DFT results

r²SCAN-L run on TaHf3CN3 [Pmm2] finished: average volume per atom = 11.5 Å3/atom